Simulation summary

When δ-GaSe (P63mc) (orbitals: Ga Se) is calculated with r2SCAN+rVV10, the Ga p-projected share of the lowest unoccupied states of the isolated monolayer is 21 %, the Se s-orbital character of the CBM in the freestanding monolayer is 22 % and the Se p-projected share of the lowest unoccupied states of the isolated monolayer is 23 %.